Simulation summary

Q: What does transition-state theory on RPBE//r2SCAN+rVV10 give for the etch step Br2(g) → Br (on 1 O) + Br (on 1 Zr) (Br2 breaking its Br-Br bond) on bare monoclinic ZrO2(-111) (1.33 nm² cell) (remark: not checked against measurements; a lower path may exist)?
A: The decadic logarithm of the barrier-crossing frequency per vacant site in s⁻¹ from the gas at 1 Torr and 600 °C is -1.5.

Q: What does ωB97X-D3(BJ) give for the protonolysis channel of the gas-phase RhCl(PF3)2 + (CH3)2NNH2 reaction leading to Rh(CH3N(CH3)NH)(PF3)2 + HCl?
A: The activation entropy at 298 K and 1 bar relative to the separated reactants on the singlet surface is -200.0 J/(mol K) and the zero-point energy correction to the activation enthalpy from separated reactants (singlet pathway) is -1.4 kJ/mol.

Q: What does r2SCAN+rVV10//rev-vdW-DF2 give for the surface reaction MoF2* + H* → MoF* + HF* on an Mo/Si-terminated tetragonal MoSi2(110) slab (remark: this method puts whole depositions too far uphill)?
A: The ΔE_rxn (species adsorbed separately) is 1.43 eV.

Task: estimate the PBEsol on HSE06 geometries result for a Sn substitutional on Si paired with a Hf substitutional on Si in alpha-quartz SiO2 (P3221) (charge -1, spin 1/2, about C1 symmetry, nucleus: Hf with 4 O at 1.87 to 1.94 Å, part of the defect, 3.49 Å from the atom with the most spin) (remark: a lower, rearranged state exists).
Answer: atomic spin population (Voronoi partitioning) 0.002 electrons

Q: What does r2SCAN on r2SCAN+rVV10 geometries give for a surface Mo atom (bonded to 10 Mo, and to Zn of the adsorbate; level with the adsorbate-free surface's top heavy atom; one of 3 alike) beside intact adsorbed ZnMe2 on adsorbate-free Mo(110) (at a coverage of 0.89/nm²) (remark: at best metastable, as a reacted form is lower)?
A: The ground-state QTAIM charge of Mo is -0.02 e, the Q_Bader of Mo (final state, incl. core-hole charge) is -0.46 e and the spread of initial-state Mo 3d5/2 binding-energy shifts over like sites (maximum minus minimum) is 0.09 eV.

Q: What does HSE06 on r2SCAN geometries give for an O atom (bonded to 1 In and 2 Ga at 1.83 to 2.14 Å) (the lower in coupling of 2 such) in amorphous oxide of In and Ga in the atomic ratio 1:5 (melt-quench model no. 5, without defects) (remark: such values missed their lab check; a learned potential made the glass)?
A: The ¹⁷O quadrupolar coupling constant C_Q is 4.30 MHz.

Q: What does RPBE//r2SCAN+rVV10 give for the etch step HCl(g) → Cl (on 1 Si) + H (on 1 N) (HCl splitting its H-Cl bond, starting over Si and N) on bare β-Si3N4(10-10) (1.32 nm² cell) (remark: not checked against measurements; other bonds change too)?
A: The ΔE_min of the same dissociation, separated reactants → lowest product found, any bonding is -3.65 eV.

Task: estimate the LAK ΔSCF on r2SCAN geometries result for a Hf atom (bonded to 7 O at 2.01 to 2.30 Å; 3.1 Å from the defect's centre; 3.1 Å into the monoclinic HfO2(010) from the electrode's outer plane) at interstitial H (2.1 Å into the monoclinic HfO2(010) from the electrode's outer plane) in a stack of MIM structure with a monoclinic HfO2(010) dielectric, TiN(001) electrodes and 7.5 × 10¹⁴ cm⁻² of excess O (remark: atoms' shifts narrowly missed their lab check; one small model of the interface; the oxide's binding energies are probably too high).
Answer: Fermi-referenced Hf 4f binding energy of the solid minus the vacuum-referenced value for HfF4 gas -8.56 eV